Q: What does DFT-PBEsol give for a (100)-oriented surface of AgCuTeO [P4/nmm] (5.6-Å-thick slab)?
A: The electron work function is 5.0 eV.

Task: estimate the vdW-DF3-opt2 result for V<sub>2</sub>PtSi<sub>2</sub> [P4/mbm].
Answer: volume 13 Å^3/atom

Task: estimate the r²SCAN+D3(BJ) result for a neutral boron-on-iridium antisite in HfIr<sub>3</sub>B<sub>4</sub> [P6<sub>3</sub>/m] (periodic cell with 32 atoms).
Answer: D(E) averaged from about 0.4 eV below to about 0.4 eV above E<sub>F</sub> 0.217 states/eV per atom

Q: What does vdW-DF2 give for SrMgSi<sub>4</sub> [P6/mmm]?
A: The E<sub>f</sub> is 0.1 eV atom⁻¹.

Q: What does PET-OMat-S (machine-learned potential) give for zinc substituting for platinum in PtSi<sub>2</sub> [Fm-3m] (site fraction 1/16)?
A: The substitution energy is 2.7 eV.

Q: What does DFT (LDA) give for a neutral copper vacancy (next to 7 Al and 3 Cu) in ZrCu<sub>5</sub>Al<sub>7</sub> [C2] (26-site supercell, all Δμ = 0 relative to the elemental phases) (remark: doubtful: it includes the strain energy of another functional's geometry)?
A: The ΔE<sub>f</sub> is 1.1 eV.

Q: What does HISS+SOC give for the (010) surface of BiAlTe3 [P21/m] (12.4 Å film)?
A: The IP is 5.7 eV.

Q: What does DFT-r2SCAN give for the (100) surface of SrCaNb2O6 [I-42m] (11.2 Å film)?
A: The electron work function is 2.5 eV.

Task: estimate the GW (G0W0@r²SCAN) result for silicon substituting for oxygen in tetragonal barium dioxide [I4/mmm] (site fraction 1/16) (remark: doubtful).
Answer: calculated widest gap in the density of states around E<sub>F</sub> 2.056 eV

Task: estimate the DFT-PBEsol result for the (10-10) surface of Ba3MnSb2O6 [P-3m1] (10.0 Å film).
Answer: net magnetization 0.4 μB per atom

Task: estimate the DFT-r2SCAN result for a neutral selenium vacancy (next to 2 Cr, 1 Cu and 1 Sb) in Cu<sub>2</sub>Cr<sub>3</sub>SbSe<sub>8</sub> [R-3m] (periodic cell with 28 atoms).
Answer: average outward breathing displacement of the defect's nearest neighbours 0.151 Å and maximum change in position of a host atom 0.481 Å

Task: estimate the HISS result for Mg<sub>2</sub>IrAl<sub>3</sub> [R-3m].
Answer: D(E) averaged from about 0.4 eV below to about 0.4 eV above E<sub>F</sub> 0.286 states/eV per atom

Q: What does HSEsol give for CdGe<sub>2</sub>O<sub>5</sub> [P-1]?
A: The calculated minimum direct energy gap is 3.654 eV.

Task: estimate the DFT-HSE06 result for Ti<sub>2</sub>ZrMoC<sub>4</sub> [R3m].
Answer: D(E) averaged from about 0.4 eV below to about 0.4 eV above E<sub>F</sub> 0.196 states/eV per atom

Task: estimate the DFT-PBEsol result for a (110)-oriented film of Pd<sub>8</sub>Te (roughly 12 Å in thickness, outermost Pd sites occupied by Cu).
Answer: electron work function 4.5 eV

Q: What does HSEsol give for a (001)-oriented film of NiCu<sub>3</sub> (film thickness ca. 13 Å, Miller–Bravais indices {10-10} in the hexagonal parent, In substitution at the outermost Cu positions)?
A: The D(E) averaged from about 0.2 eV below to about 0.2 eV above E<sub>F</sub> is 0.282 states/eV per atom.